{"compound": "Mn2 O6 Ti1", "space_group": "P2₁", "method": "r²SCAN", "total magnetic moment per atom [μB per atom]": 0.0}
{"compound": "TiO₂ (titania)", "space_group": "P3̄1m", "method": "r²SCAN+U", "total magnetic moment per atom [μB per atom]": 0.0}
{"compound": "Mg1 O5 Pd1 Y2", "space_group": "P2₁", "method": "r²SCAN", "total magnetic moment per atom [μB per atom]": 0.0}
{"compound": "TiWSn2", "space_group": "C2/m", "method": "r²SCAN", "total magnetic moment per atom [μB per atom]": 0.0}
{"compound": "O5 Sr1 V2", "space_group": "C2/c", "method": "r²SCAN+U", "total magnetic moment per atom [μB per atom]": 0.0}
{"compound": "Ni2 S4 Ti1", "space_group": "C2/m", "method": "r²SCAN", "total magnetic moment per atom [μB per atom]": 0.0}
{"compound": "cubic NaWO₃", "method": "r²SCAN", "total magnetic moment per atom [μB per atom]": 0.0}
{"compound": "C1 Nb8", "space_group": "I4/mmm", "method": "r²SCAN", "total magnetic moment per atom [μB per atom]": 0.0}
{"compound": "Fe5 Sn1", "space_group": "Cmmm", "method": "r²SCAN", "total magnetic moment per atom [μB per atom]": 2.2}
{"compound": "Fe8 Ni3 O18 Te1", "space_group": "Pc", "method": "r²SCAN+U", "total magnetic moment per atom [μB per atom]": 0.0}
{"compound": "Ba3 Ir1 O6", "space_group": "R3̄", "method": "r²SCAN", "total magnetic moment per atom [μB per atom]": 0.0}
{"compound": "Ag₂SeO₃ (silver(I) selenite)", "space_group": "P2₁/c", "method": "HSE06", "total magnetic moment per atom [μB per atom]": 0.0}
{"compound": "Co1 O3 Sb1", "space_group": "P2₁/c", "method": "r²SCAN+U+rVV10", "total magnetic moment per atom [μB per atom]": 0.0}
{"compound": "Pd4 Sb1 Sc2 Te3 Ti1", "space_group": "P4̄2m", "method": "r²SCAN", "total magnetic moment per atom [μB per atom]": 0.0}
{"compound": "Y2CoTi2N5", "space_group": "P-1", "method": "r²SCAN", "total magnetic moment per atom [μB per atom]": 0.0}
{"compound": "Co1 Pd2 Zr1", "space_group": "Pm", "method": "r²SCAN", "remark": "the magnetic order is undecided", "total magnetic moment per atom [μB per atom]": 0.3}
{"compound": "B8 O24 Sn1 V7", "space_group": "R3̄", "method": "r²SCAN+U", "total magnetic moment per atom [μB per atom]": 0.4}
{"compound": "Mo3B", "space_group": "P-4m2", "method": "r²SCAN", "total magnetic moment per atom [μB per atom]": 0.0}
{"compound": "Sr2ZnSiS5", "space_group": "P21/c", "method": "r²SCAN+rVV10", "total magnetic moment per atom [μB per atom]": 0.0}
{"compound": "FeIr", "space_group": "P-6m2", "method": "r²SCAN", "total magnetic moment per atom [μB per atom]": 0.0}
{"compound": "Ga1 Ti2 V1", "space_group": "Fm3̄m", "method": "r²SCAN", "total magnetic moment per atom [μB per atom]": 0.4}
{"compound": "As2 Mn1 Zr1", "space_group": "P3̄m1", "method": "r²SCAN", "total magnetic moment per atom [μB per atom]": 0.0}
{"compound": "Al1 Ge2 N3", "space_group": "P6̄m2", "method": "r²SCAN", "total magnetic moment per atom [μB per atom]": 0.0}
{"compound": "As7 Cl6 F1 Te7", "space_group": "R3", "method": "r²SCAN+rVV10", "total magnetic moment per atom [μB per atom]": 0.0}